DFT results

## Nb₂WCN₂ (Amm2)
HSE results
remark: without LO-TO splitting
highest-frequency Γ mode without LO–TO splitting: 655 cm⁻¹

## tetragonal AuPt<sub>2</sub>Sn (#123)
r²SCAN results
remark: without LO-TO splitting
highest-frequency Γ mode without LO–TO splitting: 154 cm⁻¹